DFT results

Si$_{16}$Tl$_2$W$_9$ (space group P1), closely spaced impurity pair by LAK (remark: doubtful: it includes the strain energy of another functional's geometry) => interaction energy of the pair (negative for attraction) -0.503 eV
Na6P2SbSe7 (space group R3m), far pair by HSE06 (remark: doubtful: it includes the strain energy of another functional's geometry) => interaction energy of the pair (negative for attraction) -0.200 eV
Cu$_4$S$_5$Se$_2$Sn$_2$TeZn$_2$ (space group P1), dopant pair: middle by PBEsol => interaction energy of the pair (negative for attraction) 0.024 eV
AsCr$_2$Mo$_4$S$_4$Se$_7$ (space group Cm), dopant pair: middle by r2SCAN+rVV10 (remark: doubtful: the cells may differ in a second way, such as a distortion that only some of them made, so their differences needn't come from the stated change) => interaction energy of the pair (negative for attraction) -0.424 eV